Computed values

a free-standing (112) film of 8 cation layers cut from tetragonal (P42/nmc) HfO2, indexed on a 3.6 × 3.6 × 5.2 Å cell, with 1 × (O replaced by 2 F) on each face per 36 Å² cell; r2SCAN+rVV10 (remark: not checked against measurements); parent bulk phase energy with the monoclinic (P21/c) bulk set to zero: 127.8 meV per cation
a free-standing (001) film of 6 cation layers cut from tetragonal (P42/nmc) ZrO2, indexed on a 3.6 × 3.6 × 5.2 Å cell, with 2 H2O taken up on each face per 26 Å² cell; r2SCAN+rVV10 (remark: not checked against measurements); parent bulk phase energy with the monoclinic (P21/c) bulk set to zero: 60.9 meV per cation
freestanding (001)-oriented tetragonal Hf0.5Zr0.5O2 (P42/nmc) thin film with a thickness of 2 cation layers, (a, b, c) = (3.6, 3.6, 5.2) Å for indexing, Hf/Zr/Hf/Zr plane sequence, bare slab, symmetry-restricted; r2SCAN+rVV10 (remark: not checked against measurements); parent bulk phase energy with the monoclinic (P21/c) bulk set to zero: 94.5 meV per cation